Relaxed structures from a DFT study of Ti substituting for Sc at the coincidence interface of Al3Sc(111) with Si-terminated 3C-SiC(111)

They can include metastable forms and reference structures, such as a clean host or a free molecule. Learned potentials proposed many of the starting structures, and made any amorphous part.

A slab (Al72C52Sc23Si52Ti, net moment 12.8 μB), relaxed in r2SCAN with the first 42 atoms held:
200
Lattice="11.5584 0 0 -5.7792 10.0099 0 0 0 35.03" pbc="T T F"
Si 0.038 0.011 13.966
Si 3.166 0.738 13.956
Si 6.247 1.494 13.966
Si 9.35 2.297 14.007
Si 0.934 3.042 13.97
Si 4.047 3.822 13.999
Si 7.133 4.646 13.97
Si -1.353 5.386 13.966
Si 1.764 6.127 13.999
Si 4.901 6.952 13.999
Si -3.546 7.731 13.956
Si -0.467 8.432 13.956
Si 2.645 9.213 13.97
C 1.39 1.29 14.541
C 4.519 2.018 14.539
C -3.136 5.917 14.541
C -0.034 6.62 14.539
C 6.227 8.263 14.539
C -2.209 8.97 14.476
C 0.899 9.693 14.541
C 9.83 0.523 14.655
C 7.574 2.768 14.655
C -0.912 3.6 14.655
C 2.263 4.312 14.652
C 5.369 5.163 14.652
C 3.079 7.427 14.652
Al 4.756 1.57 16.538
Al -0.542 6.639 16.538
Al 6.497 8.692 16.538
Al 1.865 1.313 16.568
Al 10.68 1.352 16.554
Al 7.867 1.618 16.554
Al -2.055 3.921 16.554
Sc 6.381 3.928 16.563
Sc 0.688 4.052 16.563
Al -3.393 6.317 16.568
Sc 3.642 8.921 16.563
Al 0.681 9.271 16.568
Al 3.391 4.073 16.657
Al 5.011 6.259 16.657
Al 2.309 6.569 16.657
Sc -2.209 8.97 16.673
Si 3.125 0.759 6.491
Si 6.237 1.525 6.494
Si 9.35 2.297 6.495
Si 0.902 3.071 6.495
Si 4.013 3.837 6.494
Si 7.124 4.604 6.495
Si -1.321 5.378 6.494
Si 1.794 6.149 6.494
Si 4.905 6.915 6.494
Si -3.543 7.685 6.491
Si -0.428 8.457 6.491
Si 2.685 9.226 6.495
Si -5.763 9.998 6.494
C 9.798 0.501 7.077
C 1.347 1.275 7.076
C 4.458 2.041 7.075
C 7.57 2.807 7.077
C -0.877 3.583 7.077
C 2.236 4.353 7.079
C 5.347 5.118 7.079
C -3.101 5.888 7.076
C 0.015 6.662 7.075
C 3.129 7.429 7.079
C 6.238 8.199 7.075
C -2.208 8.97 7.069
C 0.907 9.739 7.076
Si 9.799 0.501 8.979
Si 1.348 1.276 8.978
Si 4.459 2.039 8.978
Si 7.57 2.806 8.979
Si -0.878 3.584 8.979
Si 2.236 4.355 8.982
Si 5.346 5.117 8.982
Si -3.102 5.888 8.978
Si 0.013 6.662 8.978
Si 3.131 7.429 8.982
Si 6.24 8.2 8.978
Si -2.209 8.97 8.971
Si 0.908 9.738 8.978
C 4.908 0.242 9.569
C 8.024 1.011 9.581
C -0.432 1.792 9.581
C 2.68 2.562 9.582
C 5.791 3.319 9.583
C 8.899 4.088 9.581
C 0.456 4.868 9.583
C 3.571 5.633 9.59
C 6.676 6.398 9.582
C -1.768 7.171 9.569
C 1.356 7.94 9.582
C 4.465 8.714 9.583
C -3.987 9.488 9.569
Si 4.91 0.235 11.464
Si 8.025 1.013 11.477
Si -0.434 1.792 11.477
Si 2.688 2.557 11.479
Si 5.794 3.31 11.48
Si 8.9 4.087 11.477
Si 0.447 4.87 11.48
Si 3.571 5.634 11.489
Si 6.677 6.408 11.479
Si -1.775 7.173 11.464
Si 1.347 7.937 11.479
Si 4.471 8.721 11.48
Si -3.982 9.493 11.464
C 0.017 0.01 12.069
C 3.135 0.768 12.053
C 6.256 1.513 12.069
C 9.35 2.297 12.101
C 0.894 3.084 12.083
C 4.023 3.842 12.098
C 7.117 4.591 12.083
C -1.341 5.368 12.069
C 1.793 6.138 12.098
C 4.897 6.921 12.098
C -3.556 7.689 12.053
C -0.426 8.444 12.053
C 2.701 9.227 12.083
Al 0.628 2.306 18.893
Sc 3.477 2.301 18.897
Al 6.431 2.309 18.888
Sc 9.351 2.297 18.926
Al 7.926 4.748 18.894
Al -0.738 4.821 18.886
Sc 6.507 7.219 18.896
Sc 0.731 7.384 18.896
Al 2.162 9.848 18.892
Al 5.023 9.773 18.887
Al 2.078 4.806 18.959
Al 5.037 4.754 18.959
Al -2.154 7.299 18.952
Al 3.601 7.342 18.959
Al -3.681 9.76 18.951
Al -0.786 9.853 18.951
Sc 0.667 0.625 21.25
Sc 6.467 0.646 21.25
Sc -2.194 5.623 21.25
Al 3.558 0.627 21.293
Al 9.355 0.623 21.285
Al -0.757 3.137 21.285
Al 2.107 3.134 21.281
Al 5.007 3.126 21.289
Al 7.902 3.132 21.285
Al 0.684 5.648 21.29
Sc 3.573 5.634 21.259
Al 6.471 5.614 21.28
Al -3.641 8.125 21.293
Al 5.03 8.129 21.291
Al -0.755 8.151 21.293
Al 2.142 8.154 21.281
Al 2.122 1.457 23.643
Al 5.021 1.463 23.643
Al 3.573 3.961 23.63
Al -3.642 6.467 23.644
Al -0.762 6.469 23.642
Al 2.126 6.473 23.63
Al 5.025 6.47 23.629
Al -5.093 8.972 23.642
Al 0.683 8.98 23.643
Al -0.764 1.463 23.653
Al 7.908 1.467 23.652
Al -2.201 3.964 23.652
Sc 0.687 3.967 23.656
Sc 6.463 3.968 23.657
Sc -2.204 8.972 23.667
Sc 3.574 8.969 23.658
Sc 3.575 2.297 25.969
Sc 9.354 2.298 26.007
Al 2.112 4.79 26.028
Al 5.039 4.789 26.029
Sc 0.686 7.303 25.969
Al 3.574 7.325 26.029
Sc 6.465 7.303 25.97
Al 0.688 2.327 26.054
Al 6.46 2.326 26.051
Al -0.732 4.79 26.051
Al 7.883 4.79 26.054
Al -2.204 7.327 26.056
Al -3.627 9.793 26.056
Al -0.779 9.794 26.056
Al 2.154 9.787 26.053
Al 4.998 9.789 26.052
Ti 3.576 5.634 28.118
Sc 0.683 0.632 28.341
Sc 6.471 0.632 28.34
Sc -2.203 5.63 28.342
Al 3.578 0.614 28.506
Al 9.356 0.574 28.512
Al -0.709 3.159 28.512
Al 2.149 3.201 28.489
Al 5.005 3.2 28.492
Al 7.862 3.161 28.51
Al 0.757 5.614 28.492
Al 6.4 5.617 28.494
Al -3.632 8.143 28.504
Al -0.772 8.148 28.501
Al 2.181 8.087 28.494
Al 4.969 8.089 28.49

A slab (Al72C52Sc23Si52Ti, net moment 12.8 μB), relaxed in r2SCAN with the first 42 atoms held:
200
Lattice="11.5584 0 0 -5.7792 10.0099 0 0 0 35.03" pbc="T T F"
Si 0.038 0.011 13.966
Si 3.166 0.738 13.956
Si 6.247 1.494 13.966
Si 9.35 2.297 14.007
Si 0.934 3.042 13.97
Si 4.047 3.822 13.999
Si 7.133 4.646 13.97
Si -1.353 5.386 13.966
Si 1.764 6.127 13.999
Si 4.901 6.952 13.999
Si -3.546 7.731 13.956
Si -0.467 8.432 13.956
Si 2.645 9.213 13.97
C 1.39 1.29 14.541
C 4.519 2.018 14.539
C -3.136 5.917 14.541
C -0.034 6.62 14.539
C 6.227 8.263 14.539
C -2.209 8.97 14.476
C 0.899 9.693 14.541
C 9.83 0.523 14.655
C 7.574 2.768 14.655
C -0.912 3.6 14.655
C 2.263 4.312 14.652
C 5.369 5.163 14.652
C 3.079 7.427 14.652
Al 4.756 1.57 16.538
Al -0.542 6.639 16.538
Al 6.497 8.692 16.538
Al 1.865 1.313 16.568
Al 10.68 1.352 16.554
Al 7.867 1.618 16.554
Al -2.055 3.921 16.554
Sc 6.381 3.928 16.563
Sc 0.688 4.052 16.563
Al -3.393 6.317 16.568
Sc 3.642 8.921 16.563
Al 0.681 9.271 16.568
Al 3.391 4.073 16.657
Al 5.011 6.259 16.657
Al 2.309 6.569 16.657
Sc -2.209 8.97 16.673
Si 3.125 0.759 6.491
Si 6.237 1.525 6.495
Si 9.35 2.297 6.496
Si 0.902 3.071 6.495
Si 4.013 3.837 6.494
Si 7.124 4.604 6.495
Si -1.321 5.378 6.494
Si 1.794 6.149 6.494
Si 4.905 6.915 6.494
Si -3.543 7.685 6.491
Si -0.428 8.457 6.491
Si 2.685 9.226 6.495
Si -5.763 9.998 6.495
C 9.798 0.501 7.078
C 1.347 1.275 7.076
C 4.458 2.041 7.075
C 7.57 2.808 7.078
C -0.877 3.583 7.078
C 2.236 4.353 7.08
C 5.347 5.118 7.08
C -3.101 5.888 7.076
C 0.015 6.662 7.076
C 3.129 7.429 7.08
C 6.238 8.199 7.076
C -2.208 8.97 7.069
C 0.907 9.739 7.076
Si 9.799 0.501 8.98
Si 1.348 1.276 8.979
Si 4.459 2.039 8.978
Si 7.57 2.806 8.98
Si -0.878 3.584 8.98
Si 2.236 4.355 8.982
Si 5.346 5.117 8.982
Si -3.102 5.888 8.979
Si 0.013 6.662 8.978
Si 3.131 7.429 8.982
Si 6.24 8.2 8.978
Si -2.209 8.97 8.971
Si 0.908 9.738 8.979
C 4.908 0.242 9.569
C 8.024 1.011 9.582
C -0.432 1.792 9.582
C 2.68 2.562 9.582
C 5.791 3.319 9.583
C 8.899 4.088 9.582
C 0.456 4.868 9.584
C 3.571 5.634 9.59
C 6.676 6.398 9.583
C -1.768 7.171 9.57
C 1.356 7.94 9.583
C 4.465 8.714 9.583
C -3.987 9.488 9.57
Si 4.91 0.235 11.464
Si 8.025 1.013 11.477
Si -0.433 1.792 11.477
Si 2.688 2.557 11.479
Si 5.794 3.31 11.48
Si 8.9 4.087 11.477
Si 0.446 4.87 11.48
Si 3.571 5.634 11.489
Si 6.677 6.408 11.479
Si -1.775 7.173 11.464
Si 1.347 7.937 11.479
Si 4.471 8.721 11.48
Si -3.982 9.493 11.464
C 0.017 0.01 12.069
C 3.135 0.768 12.053
C 6.256 1.513 12.069
C 9.35 2.297 12.101
C 0.894 3.084 12.083
C 4.023 3.842 12.098
C 7.117 4.591 12.083
C -1.341 5.368 12.069
C 1.793 6.138 12.098
C 4.897 6.921 12.098
C -3.556 7.689 12.053
C -0.426 8.444 12.053
C 2.701 9.227 12.083
Al 0.628 2.307 18.893
Sc 3.477 2.301 18.896
Al 6.432 2.311 18.89
Sc 9.351 2.298 18.924
Al 7.925 4.748 18.895
Al -0.738 4.821 18.887
Sc 6.507 7.219 18.896
Sc 0.732 7.385 18.893
Al 2.163 9.85 18.893
Al 5.023 9.773 18.887
Al 2.081 4.807 18.962
Al 5.036 4.755 18.962
Al -2.154 7.298 18.951
Al 3.603 7.34 18.961
Al -3.682 9.761 18.95
Al -0.785 9.855 18.951
Sc 0.67 0.624 21.252
Al 3.56 0.63 21.29
Sc 6.467 0.642 21.256
Al 9.356 0.624 21.279
Al -0.757 3.138 21.279
Al 2.109 3.135 21.279
Al 5.008 3.129 21.289
Al 7.901 3.134 21.28
Sc -2.19 5.627 21.256
Sc 3.57 5.636 21.275
Al 6.471 5.613 21.28
Al 0.687 5.652 21.286
Al -3.642 8.124 21.289
Al -0.751 8.149 21.288
Al 5.031 8.127 21.289
Al 2.141 8.153 21.277
Al -0.763 1.463 23.641
Al 2.125 1.46 23.644
Al 5.023 1.462 23.647
Al 7.906 1.464 23.643
Al -2.199 3.97 23.643
Sc 0.685 3.965 23.642
Al 3.573 3.969 23.647
Al -3.639 6.467 23.649
Al 5.019 6.467 23.646
Al -5.093 8.969 23.644
Sc 3.577 8.975 23.643
Sc 6.467 3.967 23.652
Al -0.743 6.479 23.654
Al 2.115 6.481 23.655
Sc -2.206 8.973 23.651
Al 0.684 8.96 23.655
Ti 0.686 7.303 25.862
Al 0.686 2.342 26.047
Sc 3.575 2.296 25.969
Al 6.465 2.318 26.041
Sc 9.356 2.298 25.971
Al -0.714 4.827 26.037
Al 2.087 4.826 26.039
Al 5.039 4.79 26.041
Al 7.893 4.79 26.044
Al -2.158 7.329 26.04
Al 3.53 7.33 26.038
Sc 6.466 7.304 25.97
Al -3.612 9.784 26.048
Al -0.758 9.755 26.041
Al 2.13 9.753 26.039
Al 4.985 9.786 26.045
Sc 0.687 0.631 28.33
Sc 6.467 0.633 28.331
Sc -2.204 5.633 28.331
Sc 3.579 5.635 28.33
Al 0.69 5.671 28.436
Al -0.725 8.12 28.433
Al 2.1 8.118 28.436
Al 3.587 0.587 28.476
Al 9.348 0.587 28.477
Al 5.034 3.14 28.49
Al 7.898 3.142 28.489
Al -0.724 3.162 28.475
Al 2.101 3.163 28.474
Al 6.469 5.622 28.492
Al -3.605 8.149 28.474
Al 4.979 8.152 28.473

A slab (Al72C52Sc23Si52Ti, net moment 8.9 μB), relaxed in r2SCAN with the first 42 atoms held:
200
Lattice="11.5584 0 0 -5.7792 10.0099 0 0 0 35.03" pbc="T T F"
Si 0.038 0.011 13.966
Si 3.166 0.738 13.956
Si 6.247 1.494 13.966
Si 9.35 2.297 14.007
Si 0.934 3.042 13.97
Si 4.047 3.822 13.999
Si 7.133 4.646 13.97
Si -1.353 5.386 13.966
Si 1.764 6.127 13.999
Si 4.901 6.952 13.999
Si -3.546 7.731 13.956
Si -0.467 8.432 13.956
Si 2.645 9.213 13.97
C 1.39 1.29 14.541
C 4.519 2.018 14.539
C -3.136 5.917 14.541
C -0.034 6.62 14.539
C 6.227 8.263 14.539
C -2.209 8.97 14.476
C 0.899 9.693 14.541
C 9.83 0.523 14.655
C 7.574 2.768 14.655
C -0.912 3.6 14.655
C 2.263 4.312 14.652
C 5.369 5.163 14.652
C 3.079 7.427 14.652
Al 4.756 1.57 16.538
Al -0.542 6.639 16.538
Al 6.497 8.692 16.538
Al 1.865 1.313 16.568
Al 10.68 1.352 16.554
Al 7.867 1.618 16.554
Al -2.055 3.921 16.554
Sc 6.381 3.928 16.563
Sc 0.688 4.052 16.563
Al -3.393 6.317 16.568
Sc 3.642 8.921 16.563
Al 0.681 9.271 16.568
Al 3.391 4.073 16.657
Al 5.011 6.259 16.657
Al 2.309 6.569 16.657
Sc -2.209 8.97 16.673
Ti 9.814 0.495 4.824
Si -5.745 9.992 6.44
Si 3.126 0.76 6.501
Si 6.247 1.524 6.503
Si 9.346 2.32 6.467
Si 0.893 3.056 6.5
Si 4.012 3.839 6.496
Si 7.118 4.608 6.501
Si -1.318 5.38 6.502
Si 1.793 6.144 6.5
Si 4.901 6.932 6.499
Si -3.545 7.683 6.503
Si -0.433 8.46 6.5
Si 2.669 9.209 6.466
C 9.783 0.505 7.111
C 1.355 1.269 7.083
C 4.464 2.042 7.072
C 7.565 2.819 7.081
C -0.876 3.591 7.084
C 2.231 4.345 7.074
C 5.341 5.128 7.074
C -3.1 5.887 7.078
C 0.015 6.663 7.077
C 3.122 7.422 7.085
C 6.246 8.199 7.083
C -2.211 8.97 7.072
C 0.898 9.733 7.08
Si 9.799 0.501 8.964
Si 1.348 1.273 8.98
Si 4.46 2.04 8.979
Si 7.571 2.807 8.979
Si -0.878 3.582 8.982
Si 2.234 4.352 8.983
Si 5.344 5.12 8.982
Si -3.103 5.887 8.982
Si 0.014 6.662 8.981
Si 3.13 7.431 8.984
Si 6.24 8.202 8.98
Si -2.21 8.971 8.976
Si 0.908 9.738 8.979
C 4.908 0.242 9.571
C 8.024 1.011 9.581
C -0.43 1.791 9.583
C 2.681 2.562 9.583
C 5.79 3.321 9.583
C 8.899 4.088 9.584
C 0.456 4.868 9.585
C 3.569 5.633 9.59
C 6.675 6.398 9.584
C -1.768 7.171 9.571
C 1.355 7.941 9.585
C 4.465 8.713 9.585
C -3.987 9.488 9.574
Si 4.91 0.236 11.465
Si 8.025 1.013 11.474
Si -0.433 1.791 11.475
Si 2.688 2.557 11.48
Si 5.793 3.311 11.479
Si 8.9 4.086 11.478
Si 0.447 4.87 11.481
Si 3.57 5.633 11.489
Si 6.676 6.407 11.48
Si -1.775 7.173 11.466
Si 1.348 7.938 11.48
Si 4.471 8.721 11.478
Si -3.983 9.493 11.466
C 0.017 0.01 12.071
C 3.135 0.768 12.055
C 6.256 1.514 12.07
C 9.35 2.297 12.103
C 0.894 3.084 12.084
C 4.022 3.842 12.099
C 7.117 4.59 12.084
C -1.341 5.368 12.07
C 1.793 6.139 12.099
C 4.896 6.92 12.099
C -3.556 7.689 12.055
C -0.426 8.444 12.055
C 2.701 9.227 12.084
Al 0.627 2.307 18.893
Sc 3.476 2.299 18.897
Al 6.431 2.309 18.888
Sc 9.351 2.298 18.924
Al 7.925 4.747 18.894
Al -0.738 4.821 18.887
Sc 6.508 7.219 18.896
Sc 0.731 7.385 18.896
Al 2.163 9.848 18.893
Al 5.023 9.772 18.888
Al 2.081 4.808 18.964
Al 5.034 4.756 18.964
Al -2.153 7.301 18.951
Al 3.602 7.339 18.964
Al -3.681 9.759 18.951
Al -0.787 9.853 18.951
Sc -2.194 5.626 21.25
Sc 0.67 0.623 21.25
Al 3.559 0.626 21.293
Sc 6.465 0.644 21.25
Al 9.355 0.621 21.281
Al -0.756 3.138 21.281
Al 2.107 3.135 21.282
Al 5.007 3.128 21.289
Al 7.9 3.133 21.281
Al 0.686 5.647 21.291
Sc 3.574 5.634 21.279
Al 6.47 5.613 21.281
Al -3.64 8.126 21.293
Al 5.028 8.128 21.291
Al -0.756 8.15 21.294
Al 2.143 8.153 21.282
Al -0.767 1.463 23.632
Al 2.12 1.46 23.645
Al 5.022 1.465 23.644
Al 7.911 1.469 23.631
Al -2.201 3.961 23.632
Al 3.573 3.961 23.649
Al -3.643 6.463 23.645
Al -0.76 6.465 23.643
Al 2.127 6.473 23.65
Al 5.024 6.469 23.649
Al -5.097 8.972 23.643
Al 0.687 8.979 23.644
Sc 0.689 3.966 23.658
Sc 6.463 3.969 23.657
Sc -2.205 8.971 23.678
Sc 3.573 8.968 23.659
Al 0.682 2.326 26.044
Sc 3.576 2.282 25.955
Al 6.467 2.327 26.041
Sc 9.354 2.298 25.983
Al -0.736 4.783 26.041
Al 7.886 4.784 26.043
Sc 0.672 7.31 25.957
Sc 6.478 7.31 25.956
Al 2.156 9.792 26.044
Al 4.993 9.795 26.041
Al 2.16 4.816 26.134
Al 4.992 4.817 26.132
Al -2.204 7.33 26.064
Al 3.573 7.27 26.135
Al -3.627 9.792 26.063
Al -0.784 9.792 26.064
Sc 0.676 0.633 28.345
Sc 6.471 0.635 28.347
Sc -2.204 5.625 28.346
Al 2.07 3.14 28.374
Al 5.08 3.142 28.371
Al 0.665 5.573 28.373
Al 6.49 5.58 28.372
Al 2.166 8.188 28.373
Al 4.98 8.186 28.373
Al 9.354 0.603 28.528
Al -0.735 3.144 28.528
Al 7.886 3.147 28.526
Al 3.573 0.642 28.554
Al -3.659 8.129 28.552
Al -0.75 8.132 28.555
